Relaxed structures from a DFT study of F on N's site next to F on N's site in GaN (P63mc)

They can include metastable forms, forms that only their symmetry keeps from distorting, and reference structures, such as a clean host or a free molecule. Many lattices were held, and may come from another functional. Learned potentials proposed many of the starting structures, and made any amorphous part.

A supercell with the defect (2 F, 78 Ga and 76 N atoms, charge +1, net moment 1 μB), relaxed in HSE06:
156
Lattice="11.1438 -2.7574 5.1846 -1.592 -8.2721 10.3692 6.3679 -5.5148 -10.3692" pbc="T T T"
N 7.961 -6.426 -8.408
Ga 6.369 -7.341 -7.779
N 12.736 -7.36 -5.838
N 6.385 -7.312 -5.825
N 9.552 -7.347 -5.818
N 4.77 -4.595 -5.834
Ga 6.415 -9.121 -5.174
Ga 4.777 -6.429 -5.186
Ga 7.971 -6.411 -5.178
Ga 11.147 -6.438 -5.185
N 6.322 -3.65 -3.264
N 6.372 -9.175 -3.22
N 9.553 -9.196 -3.238
N 12.732 -9.196 -3.228
N 15.916 -9.192 -3.236
N 4.78 -6.435 -3.231
N 7.968 -6.421 -3.221
N 11.144 -6.435 -3.232
N 3.168 -3.674 -3.237
Ga 4.779 -10.089 -2.576
Ga 7.961 -10.102 -2.588
Ga 11.14 -10.11 -2.589
Ga 14.328 -10.111 -2.595
Ga 9.557 -7.361 -2.59
Ga 12.739 -7.358 -2.601
Ga 15.911 -7.355 -2.601
Ga 6.379 -7.334 -2.572
Ga 4.754 -4.596 -2.608
Ga 7.866 -4.593 -2.541
N 4.744 -4.595 -0.653
N 6.356 -12.863 -0.635
N 4.785 -10.096 -0.633
N 7.954 -10.107 -0.636
N 11.156 -10.127 -0.636
N 14.337 -10.123 -0.641
N 3.201 -7.353 -0.64
N 9.591 -7.418 -0.646
N 12.768 -7.381 -0.65
N 6.415 -7.313 -0.619
N 11.163 -4.63 -0.637
N 3.137 -1.837 -0.645
Ga 6.304 -3.626 -0.059
Ga 4.766 -11.942 -0.005
Ga 7.939 -11.931 0.008
Ga 11.127 -11.945 0.002
Ga 14.336 -11.95 0.005
Ga 3.183 -9.189 -0.002
Ga 6.383 -9.166 0.009
Ga 9.557 -9.222 0.008
Ga 12.75 -9.212 -0.002
Ga 11.185 -6.51 -0.008
Ga 4.796 -6.43 0
Ga 8.041 -6.391 0.02
Ga 14.331 -6.431 -0.006
Ga 3.158 -3.67 0.001
Ga 1.568 -0.912 0.014
Ga 9.466 -4.331 0.205
N 4.767 -11.952 1.948
N 3.171 -9.192 1.949
N 6.385 -3.695 1.898
N 9.544 -14.707 1.954
N 11.143 -11.966 1.954
N 14.329 -11.956 1.954
N 7.956 -11.949 1.962
N 6.363 -9.202 1.963
N 9.554 -9.21 1.967
N 12.742 -9.204 1.951
N 7.945 -6.472 2.004
N 11.148 -6.452 1.951
N 1.595 -6.431 1.951
N 4.776 -6.438 1.951
N 3.186 -3.672 1.952
N 9.572 -3.74 2.039
Ga 6.361 -12.862 2.591
Ga 9.546 -12.869 2.599
Ga 12.74 -12.869 2.596
Ga 4.763 -10.113 2.578
Ga 7.957 -10.115 2.604
Ga 11.153 -10.124 2.587
Ga 14.335 -10.112 2.592
Ga 3.186 -7.353 2.582
Ga 6.356 -7.368 2.602
Ga 9.554 -7.367 2.596
Ga 12.737 -7.368 2.593
Ga 1.597 -4.593 2.594
Ga 4.778 -4.601 2.574
Ga 7.941 -4.633 2.636
Ga 11.173 -4.628 2.643
Ga 6.356 -1.858 2.583
Ga 3.177 -1.837 2.601
N 14.328 -15.625 4.518
N 6.364 -12.853 4.547
N 12.736 -12.872 4.542
N 1.575 -10.106 4.54
N 4.76 -10.104 4.532
N 11.161 -10.121 4.54
N 12.728 -7.361 4.546
N 3.192 -7.349 4.536
N 9.557 -7.348 4.549
N 1.6 -4.587 4.548
N 4.781 -4.593 4.531
N 9.545 -12.867 4.558
N 7.959 -10.111 4.578
N 6.361 -7.353 4.558
N 7.945 -4.602 4.573
N 11.14 -4.605 4.577
Ga 9.582 -9.182 5.147
Ga 12.738 -14.712 5.171
Ga 7.95 -11.964 5.187
Ga 11.143 -11.954 5.184
Ga 4.761 -11.942 5.159
Ga 3.166 -9.186 5.168
Ga 6.341 -9.185 5.16
Ga 12.75 -9.196 5.18
Ga 1.63 -6.425 5.182
Ga 4.777 -6.427 5.183
Ga 7.958 -6.445 5.191
Ga 11.146 -6.44 5.198
Ga 3.195 -3.672 5.181
Ga 6.361 -3.679 5.194
Ga 9.544 -3.676 5.179
N 12.731 -14.707 7.124
N 11.126 -11.95 7.141
N 3.154 -9.171 7.117
N 6.345 -9.189 7.139
N 9.581 -9.175 7.107
N 1.579 -6.425 7.133
N 4.769 -6.434 7.139
N 7.96 -6.444 7.149
N 11.153 -6.427 7.146
N 7.922 -11.954 7.195
Ga 7.97 -10.085 7.532
Ga 4.727 -10.095 7.747
Ga 9.541 -12.878 7.787
Ga 12.725 -12.872 7.771
Ga 1.58 -10.11 7.77
Ga 11.157 -10.114 7.759
Ga 0.005 -7.361 7.79
Ga 3.171 -7.342 7.775
Ga 6.361 -7.344 7.774
Ga 9.566 -7.335 7.775
F 8.187 -9.523 9.461
N 4.638 -10.051 9.693
N 11.162 -10.11 9.72
N 6.365 -7.366 9.733
N 3.158 -7.328 9.73
N 9.608 -7.271 9.733
F 6.807 -11.133 10.1
Ga 11.129 -11.951 10.383
Ga 3.087 -9.154 10.371
Ga 6.163 -9.144 10.407
Ga 9.791 -9.021 10.43
N 11.132 -11.948 12.329
N 6.37 -9.204 12.302
N 9.55 -9.187 12.308
Ga 7.961 -10.147 12.927
